* MnCo5Pt4 (space group P21/m): DFT (r2SCAN) total magnetic moment per atom 1.49 μB/atom
* Ga14O20S (space group P-1): hybrid DFT (HSE06) computed band gap in the presence of spin-orbit coupling 3.46 eV, ρ 5.80 g/cc, decomposition energy (negative if stable) 31 meV/atom
* trigonal Bi₃Zr₂Te₄ (space group P-3): r2SCAN+rVV10 ⟨γ⟩_Wulff 0.33 J m-2, fractional area of the dominant set of symmetry-equivalent faces on the Wulff polyhedron 53 %, equilibrium morphology flatness 2.86, elongation ratio of the Wulff shape 1, sphericity (Wulff construction) 0.78, ΔE_f (5 nm particle) -0.538 eV atom⁻¹
* monoclinic Co₇AuAs₁₆O₄₈ (space group C2/m): r2SCAN+U incompressibility 164 GPa
* orthorhombic RhBO₃ (space group Pnma): DFT (r2SCAN) atomic volume 9.3 Å3/atom
* Ga3AlN4 (space group P21/m): HSEsol ΔE_f -0.76 eV atom⁻¹
* Y8Bi7Te9 (space group P-4m2): r2SCAN+rVV10 incompressibility 63 GPa
* Ni16GaSi31 (space group R3m): DFT (r2SCAN) ΔE_f -0.30 eV atom⁻¹
* hexagonal OsZn₂ (space group P6₃/mmc): DFT (r2SCAN) atomic volume 14.0 Å3/atom
* BaMn4O8 (space group I4/m): DFT (r2SCAN) atomic volume 10.9 Å3/atom
* tetragonal Mg₁₅ZnS₁₆ (space group P-42m): r2SCAN, without spin-orbit coupling, over all directions electron band mass 0.28 m₀
* tetragonal Ba₂NiIrO₆ (space group I4/mmm): r2SCAN+U total magnetic moment per atom 0.00 μB/atom
* tetragonal RhCu₃H (space group P4/mmm): DFT (r2SCAN) total magnetic moment per atom 0.00 μB/atom
* orthorhombic VSeS (space group Imma): DFT-PBEsol total magnetic moment per atom 0.06 μB/atom
* W4(N2)(N3Br)(N3)22 (space group P1): HSE06+D3 computed E_g 2.57 eV
* tetragonal Tl₄Sr₈InNb₁₀ReO₄₀ (space group P4/m): DFT (r2SCAN) ρ 5.99 g/cc, decomposition energy (negative if stable) 32 meV/atom, cohesion energy 6.07 eV atom⁻¹